Calculated properties

Q: What does HSE06 hybrid DFT give for Cr on Zr's site in monoclinic ZrO2 in P21/c (in its lowest form at each charge) (remark: not checked against measurements)?
A: The trace of the relaxation volume tensor for q = -2, EF at the VBM is 3.0 Å^3 and the relaxation volume in charge state -2 with the Fermi level at the conduction band minimum is 4.1 Å^3.

Q: What does r2SCAN meta-GGA give for an interstitial hydrogen atom paired with aluminum at a substitutional site in cubic diamond (carbon) (lowest-energy configuration for each charge state)?
A: The relaxation volume of the defect with charge 0 is 12.4 Å^3, the lower bound over defect orientations of the formation energy change per unit tensile biaxial strain in the (001) plane, defect charge 0 is -651 meV/%, the (dE_f/dε_∥)_max over orientations, (001) biaxial strain, tension positive, q = 0 is -574 meV/%, the rate of change of the formation energy with uniaxial-stress tensile strain along [110], q = 0, lowest value over orientations is -365 meV/% and the strain derivative of the defect formation energy for uniaxial stress along [110] (tensile strain positive), charge state 0, maximum over defect orientations is -201 meV/%.

Task: estimate the r2SCAN meta-GGA result for an interstitial calcium atom in beta-silicon nitride in #176 (at the global minimum of its migration energy profile) (remark: not checked against measurements).
Answer: trace of the relaxation volume tensor for q = +2, EF at the VBM 4.7 Å^3 and relaxation volume in charge state +2 with the Fermi level at the conduction band minimum 9.3 Å^3

Q: What does HSEsol give for titanium at the tin position in rutile tin dioxide in #136 (lowest-energy configuration for each charge state) (remark: not checked against measurements)?
A: The relaxation volume of the defect with charge 0 is -5.0 Å^3, the formation energy sensitivity to equibiaxial tensile strain in the (001) plane for the defect with charge 0, ∂E_form/∂ε is 58 meV/% and the strain derivative of the defect formation energy under uniaxial tension along [100], charge state 0 is 11 meV/%.

Task: estimate the r2SCAN meta-GGA result for iron at the ruthenium position in ruthenium aluminide (RuAl) in #221.
Answer: Ω_rel (supercell size: 216 sites) 0.4 Å^3, nearest defect atom–Al distance 2.67 Å, net atomic charge of the Fe defect atom from Bader analysis -0.13 e and Fe defect site moment along the supercell's total magnetic moment 2.79 Bohr magnetons

Q: What does r2SCAN meta-GGA give for gallium at the silicon position in MnP-type nickel monosilicide (remark: not checked against measurements)?
A: The Ω_rel is 2.3 Å^3, the strain derivative of the formation energy under tensile biaxial strain in the (001) plane is -11 meV/% and the strain derivative of the defect formation energy under uniaxial tension along [100] is -13 meV/%.

Q: What does HSE06 hybrid DFT give for Cl on C's site in 4H-SiC in P63mc (in its lowest form at each charge) (remark: the spin is unsure; not checked against measurements)?
A: The trace of the relaxation volume tensor for q = +1, EF at the VBM is 11.7 Å^3, the relaxation volume in charge state +1 with the Fermi level at the conduction band minimum is 12.1 Å^3, the change in formation energy per unit tensile biaxial strain in the (001) plane for charge state +1 with the Fermi level at the valence band maximum is -371 meV/%, the strain derivative of the defect formation energy for uniaxial stress along [100] (tensile strain positive), charge state +1, EF at the VBM, minimum over defect orientations is -160 meV/% and the maximum strain derivative of the defect formation energy over orientations, uniaxial tension along [100], charge state +1, Fermi level at the VBM is -120 meV/%.

Task: estimate the HSE06 hybrid DFT result for a gallium vacancy paired with silicon at the indium position in CuAu-I ordered In0.5Ga0.5As in #115 (ordered alloy, ground-state structure in each charge state) (remark: not checked against measurements).
Answer: relaxation volume of the defect with charge 0 -22.0 Å^3, formation energy sensitivity to equibiaxial tensile strain in the (001) plane for the defect with charge 0, ∂E_form/∂ε 40 meV/%, lower limit over orientations of the formation energy vs. tensile strain slope, [100] uniaxial stress in the tetragonal setting, charge 0 7 meV/% and max. dE_f/dε over orientations (uniaxial stress ∥ [100], tetragonal cell, tensile ε > 0, q = 0) 32 meV/%